{"formula": "orthorhombic FePt3Ni4", "sg": "Immm, orthorhombic", "xc": "PBEsol", "minimum optical phonon frequency ω_min at the Γ point (imaginary modes negative) [cm⁻¹]": 99.47}